According to GFN1-xTB (tight binding), GeSi$_3$ (space group P-4m2) (-3% biaxial strain in the (001) plane) has an elastic strain energy of 16.82 meV per atom and a mean in-plane normal stress in the tension-positive convention of -4.121 GPa.
According to DFT-LDA, tetragonal SrTiO3 (space group I4/mcm) (+2% uniaxial strain along [001], other dimensions held) has an elastic strain energy of 5.108 meV per atom and a uniaxial stress (+ tensile, − compressive) of 6.854 GPa.
At the DFT (PBE) level, In$_3$AlP$_2$Sb$_2$ (space group R3m) (-1% uniaxial strain along [11-20]) shows an elastic strain energy of 0.439 meV per atom and a uniaxial stress (+ tensile, − compressive) of -0.561 GPa.
According to DFT (PBE), alpha-cesium chloride (+1.5% biaxial strain in the (110) plane) has an elastic strain energy of 1.024 meV per atom and a mean in-plane normal stress in the tension-positive convention of 0.348 GPa.
At the rev-vdW-DF2 level, Ge$_2$SbAlSe$_5$ (space group P3m1) (-0.8% biaxial strain in the (0001) plane) shows an elastic strain energy of 1.069 meV per atom and a mean in-plane normal stress in the tension-positive convention of -0.892 GPa.
According to MACE-MPA-0+D3(BJ) (machine-learned potential), TiSnS4 (space group P3m1) (-1% biaxial strain in the (0001) plane) has an elastic strain energy of 2.280 meV per atom and a mean in-plane normal stress in the tension-positive convention of -1.819 GPa.
According to DFT (PBEsol), SrHfCO (space group R3m) (-1.6% biaxial strain in the (0001) plane) has an elastic strain energy of 7.482 meV per atom and a mean in-plane normal stress in the tension-positive convention of -5.211 GPa.
At the DFT (PBEsol) level, rhombohedral aluminium carbide (space group R-3m) (+1% uniaxial strain along [0001]) shows an elastic strain energy of 1.286 meV per atom and a uniaxial stress (+ tensile, − compressive) of 3.537 GPa.
At the r2SCAN meta-GGA level, t-hafnia (-0.8% uniaxial strain along [100]) shows an elastic strain energy of 0.539 meV per atom and a uniaxial stress (+ tensile, − compressive) of -1.947 GPa.
At the DFT (PBEsol) level, Hf$_2$ZrTiO$_8$ (hafnium zirconium titanium oxide) (space group P-42m) (-1.2% biaxial strain in the (001) plane) shows an elastic strain energy of 4.837 meV per atom and a mean in-plane normal stress in the tension-positive convention of -5.873 GPa.
At the PET-OMAD-S (machine-learned potential) level, β-InGaO$_3$ (-1.5% uniaxial strain along [010]) shows an elastic strain energy of 1.900 meV per atom and a uniaxial stress (+ tensile, − compressive) of -3.304 GPa.
According to PET-OMat-S (machine-learned potential), PbFCl-type samarium oxychloride (+1.6% biaxial strain in the (110) plane) has an elastic strain energy of 4.035 meV per atom and a mean in-plane normal stress in the tension-positive convention of 2.121 GPa.